{"formula": "monoclinic HfO2", "sg": "P21/c", "case": "F on O's site next to Y on Hf's site, charge +1, spin 1/2, on the O site with 3 Hf at a mean 2.08 Å, about C1 symmetry, nucleus: O with 2 Hf at 2.13 to 2.15 Å and 1 Y at 2.40 Å, with the most spin", "xc": "r²SCAN on HSE06 geometries", "remark": "in a test radical the isotropic part was over 25% off the all-electron value", "¹⁷O isotropic hyperfine coupling constant [MHz]": -76.6, "uniaxial hyperfine constant b of the oxygen-17 nucleus (A∥ = a + 2b) [MHz]": -93.4}